Simulation summary

Formula  Space group  Functional  Remark  Result
Y4P3Se  I4/mmm  r2SCAN  -  formation energy from the elements -2.00 eV/atom
Zr5CN4  P-6m2  r2SCAN  -  resistivity ρ at 300 K 92.5 μΩ-cm
In4GaAsBi4  Imm2  PET-OMat-S (machine-learned potential)  metallic, and in good metals electrons carry most of the heat; the lattice part leaves out scattering by electrons, so may be too high  min. optical phonon freq. at Γ (imag. as negative) 14.28 cm^-1; average lattice thermal conductivity at 300 K 2.827 W/(m·K); κ_l,avg (300 K, no isotope scattering) 2.830 W/(m·K)
InGa3NAs3  Amm2  HSE06  -  formation energy from the elements -0.09 eV/atom